Simulation summary

We ran HSE06 on Ta in an interstitial position in 4H-SiC (space group P63mc) (4H, q = +2, S = 1/2, approx. Cs point group) and found that its net unpaired spin on all carbon atoms combined is 0.39 electrons, its net unpaired spin on all silicon atoms combined is 0.22 electrons and its net unpaired spin on all tantalum atoms combined is 0.39 electrons.